r2SCAN+rVV10 gives a surface O atom (bonded to 3 Cu, and to Si of the adsorbate; 0.1 Å above the adsorbate-free surface's top heavy atom) beside reacted SiH2I2 (split into H2ISi (on Cu and O) and I (on Cu)) on bare Cu2O(111) (coverage 0.81 per nm²) (remark: another termination may be more stable; the surface is metastable, as it has a lower form; includes a rearrangement of the slab; other products may be lower) a shortest bond length O-Cu of 1.90 Å, a longest bond length O-Cu of 2.03 Å and a bond length O-Si (to the adsorbate) of 1.64 Å.